Simulation summary

Compound & System & Theory & Remark & Infrared band strength per cell, summed over the two in-plane axes [km/mol] \\
\hline
alpha-cristobalite SiO$_2$ (101) surface carrying 4.9 × 10¹⁴ single silanols/cm² & band of the O-H stretch of hydrogen-bonded OH bonded to Si (the higher in wavenumber of 2 such; one mode per cell) at the reacting site after the step O-H* + SiMe3(OMe) → O-SiMe2(OMe)* + CH4, cell area 1.6 nm² & DFT-PBEsol & not checked against measurements; the product may have lower forms; rough, from few k-points & 490 \\